Simulation summary

We ran rev-vdW-DF2 on Fe_W–H_ad complex in free-standing monolayer 2H-WS2 (remark: not checked against measurements) and found that its binding energy (positive if they attract) (between neutral defects) is 1.92 eV.

When molybdenum at an interstitial site in 4H-SiC is calculated with DD-RSH-CAM (remark: a lower state may be missing; this method missed its lab check), the highest stable charge is 3 e and the lowest stable charge is 0.00 e.

When TiN (space group Fm-3m) ([111] tensile test at a constant confining pressure of 8 GPa, other stresses relaxed, stress and strain measured from the hydrostatically compressed state) is calculated with DFT-PBEsol (remark: past the first instability in r2SCAN), the true tensile stress (at 20% tensile strain) is 79.4 GPa, the true tensile stress (at 22.5% tensile strain) is 86.9 GPa, the true tensile stress (at 25% tensile strain) is 93.8 GPa, the true tensile stress (at 27.5% tensile strain) is 100.0 GPa, the true tensile stress (at 30% tensile strain) is 105.6 GPa and the true tensile stress (at 32.5% tensile strain) is 110.3 GPa.

When an adatom of F on free-standing monolayer 1T-PtS2 is calculated with rev-vdW-DF2 (remark: not checked against measurements), the binding energy of the free neutral atom to the sheet (positive if bound) is 2.12 eV.

When the gas-phase reaction SnCl3(hmds) → SnCl3 + hmds (hmds: bis(trimethylsilyl)amido) is calculated with r2SCAN-D4//PBE0-D3(BJ) (remark: not checked against measurements), the bond dissociation enthalpy at 298 K is 294.5 kJ/mol.

When an O atom (bonded to 1 In and 2 Ga; 2.80 Å from the defect) at an O vacancy (charge 0; the missing O was bonded to 1 In and 2 Ga; nearest metals Ga at 1.5 Å, Ga at 1.5 Å, In at 2.3 Å, Ga at 2.7 Å and Ga at 3.5 Å) in In-Ga-Zn oxide (amorphous, 2:3:1 metal atomic ratio) is calculated with DFT (r2SCAN) (remark: not checked against measurements; a learned potential made the glass; with the core hole its sign may differ), the initial-state O 1s binding-energy shift (relative to its element's mean in the defect-free film) is -0.15 eV and the initial-state O 1s binding-energy shift (relative to the same atom without the defect) is 0.06 eV.

We ran r2SCAN+rVV10 on a supported Rh cluster (4 atoms) on clean TiO2(110) in the rutile structure (most favorable adsorption geometry found, cluster unreacted with the surface) (remark: this method missed its lab check; depends on the slab's thickness) and found that its binding energy per atom against isolated adatoms (positive if bound) is 1.03 eV, its energy to detach one atom as an isolated adatom is 1.66 eV, its energy per atom relative to the bulk metal is 2.11 eV, its binding energy per atom against free atoms (positive if bound) is 3.68 eV and its energy to split into adsorbed clusters of 2 and 2 atoms is 1.59 eV.

When Al on Mg's site in MgO (space group Fm-3m) (charge +1, no free-carrier scattering, 1e20 defects/cm³) is calculated with r2SCAN + T-matrix and Boltzmann transport (remark: this method missed its lab check on dopants that give free carriers; the defect's scattering is probably a little low), the lattice thermal conductivity at 300 K (free paths limited by boundaries to 20 nm) is 18.5 W/(m K), the lattice thermal conductivity at 300 K (free paths limited by boundaries to 100 nm) is 30.3 W/(m K) and the lattice thermal conductivity at 300 K (free paths limited by boundaries to 1000 nm) is 41.3 W/(m K).

When BaNb4O6 (space group P4/mmm) (r2SCAN structure) is calculated with LAK + Boltzmann transport with a constant mean free path (remark: not checked against measurements), the transverse orbital magnetoresistance Δρ/ρ (averaged over three axes, with field times mean free path at 100 T nm) is 1.1 %, the transverse orbital magnetoresistance Δρ/ρ (averaged over three axes, with field times mean free path at 1000 T nm) is 27 %, the longitudinal orbital magnetoresistance Δρ/ρ (averaged over three axes, with field times mean free path at 100 T nm) is 0.61 % and the longitudinal orbital magnetoresistance Δρ/ρ (averaged over three axes, with field times mean free path at 1000 T nm) is 7.4 %.

We ran DD-PBE0 on interstitial H in amorphous InGaZnO4 (cooling rate of 3 × 10¹² K/s) (N = 168 atoms, sample 5, EF − E_CBM = 0, with respect to ½H2) (remark: a learned potential made the glass; not checked against measurements; includes a lasting rearrangement of the glass) and found that its formation energy at the most stable site (charge -1, as a hydroxyl beside two trapped electrons) is 0.11 eV.

When the gas-phase reaction Zr2Cl8 → 2 ZrCl4 is calculated with ωB97M-V//PBE0-D3(BJ) (remark: not checked against measurements), the dissociation enthalpy at 298 K is 42.4 kJ/mol.

We ran TASK on r2SCAN geometries on SiGe (F-43m) with In on 0.926% of the Ge sites (2.2×10²⁰ cm⁻³) (ordered alloy, periodic array of neutral dopants, at the undoped r2SCAN lattice, no spin-orbit coupling) (remark: the same calculation in HSE06 missed its lab check) and found that its calculated change in the band gap on doping (between the host-like band edges) is -0.052 eV.